- AlN, Al vacancy defect complexed with a Zn atom occupying an Al lattice site, μ_tot(q = -2) = 2 μB, μ_tot(q = -3) = 1 μB, q = -3 in a metastable atomic configuration: HISS (remark: the pair isn't bound at some charges; this method missed its lab check) (-2/-3) defect level above the top of the valence band 3.47 eV, (-2/-3) defect level below the bottom of the conduction band 3.14 eV
- pristine hexagonal La2O3(0001), F atom (bonded to 3 La of the surface) of reacted SF6 (split into F4S (on La) and 2 × F (on La)), at a coverage of 0.83/nm²: r²SCAN ΔSCF on r²SCAN+rVV10 geometries (remark: not checked against measurements; other products may be lower) initial-state contribution to the F 1s core-level shift relative to F bonded to S in gas-phase SF6 -4.31 eV
- amorphous oxide with a metal composition of In:Ga:Zn = 3:1:1, In atom (neighbours O at 2.13, 2.14, 2.17 and 2.38 Å; nearest metal Zn at 3.06 Å; 2.32 Å from the defect) with the most spin in its sphere at an O vacancy holding one H (charge 0; as H on metal; the missing O was bonded to 2 In and 2 Zn; nearest metals Zn at 1.9 Å, In at 2.3 Å, In at 2.3 Å, Zn at 2.5 Å and Zn at 3.1 Å): r2SCAN meta-GGA (remark: a learned potential made the glass; it may ionize in a larger cell; this form is never the stable one in HSE06) s-like net spin within the atom's PAW radius 0.142 electrons, p-orbital spin population in the atom's PAW sphere 0.072 electrons, net spin of d character in the atom's projector augmented-wave sphere 0.003 electrons
- Cl_O-doped MgZnO2 (Pmc2_1, 1.56% of O sites, 6.6×10^20 cm^-3), ordered alloy, periodic array of neutral dopants, site beside 2 Mg and 2 Zn, at the undoped r2SCAN lattice, site symmetry m, no spin-orbit coupling: r2SCAN meta-GGA (remark: the same calculation in HSE06 missed its lab check; another form is close in energy, and other methods may prefer it) calculated Δ(E_C − E_V) on doping for the host-like band edges 0.025 eV
- clean (100)-oriented TiN surface, O atom (bonded to S, and to Ti of the surface; one of 2 alike) of intact adsorbed SO2, at a coverage of 0.86/nm²: r²SCAN+rVV10 r(O-S) 1.60 Å, distance from adsorbate O to the bonded surface Ti atom 2.03 Å, height relative to the topmost heavy atom of the surface before adsorption 2.0 Å
- amorphous InZnO_x (In/Zn = 5/1), metal with a share of the trapped electrons at an O vacancy (charge 0): LAK on r²SCAN geometries (remark: such values missed their lab check, which had only other elements; a learned potential made the glass; most sites may ionize in a larger cell; some sites aren't minima in HSE06; some sites include a lasting rearrangement of the glass) mean absolute nuclear quadrupole coupling constant C_Q of indium-115 across 33 sites where that atom is indium 218 MHz, smallest absolute ¹¹⁵In quadrupole coupling constant C_Q among 33 sites where the atom is In 76 MHz, ¹¹⁵In C_Q magnitude (max. of 33 In sites) 451 MHz, standard deviation (1σ) of the magnitude of the ¹¹⁵In quadrupolar coupling constant C_Q over 33 In sites 81 MHz, average absolute ¹¹⁵In quadrupole coupling constant C_Q for the 9 sites where In is bonded to 3 O 257 MHz, average absolute ¹¹⁵In quadrupole coupling constant C_Q for the 17 sites where In is bonded to 4 O 193 MHz
- Al2O3/Ge(001), O atom (bonded to 4 Al at 1.79 to 2.08 Å; 2.5 Å from the defect's centre; 2.9 Å into the amorphous Al2O3 from the interface) at an O vacancy (charge +2; 3.5 Å into the amorphous Al2O3 from the interface) in a stack: r²SCAN ΔSCF on HSE06 geometries (remark: atoms' shifts narrowly missed their lab check; one small model of the interface; includes a wider rearrangement of the stack) O 1s core-level shift (CLS) referenced to the same atom in the defect-free cell 2.39 eV
- substitutional P on the Ta site in amorphous TaC, mean across local environments, one per site: r2SCAN meta-GGA (remark: not checked against measurements; a learned potential made the glass; some hops differ from the host atom's; sites were chosen for an easy hop of the host's atom) vacancy binding energy, E_b, with a neighbouring Ta vacancy (positive if attractive) 0.62 eV, relative activation energy for vacancy hopping vs Ta (barrier difference less binding) -1.32 eV